The (010) surface of Ru5Pt (space group Pmmn) (6.4 Å film) was studied in PBEsol, where its surface formation energy equals 3.27 J m⁻². Within CHGNet 0.3.0 (machine-learned potential), the (010) surface of Ge2SeTe (space group Cm) (8.1 Å film) is found to have a surface formation energy of 0.13 J m⁻².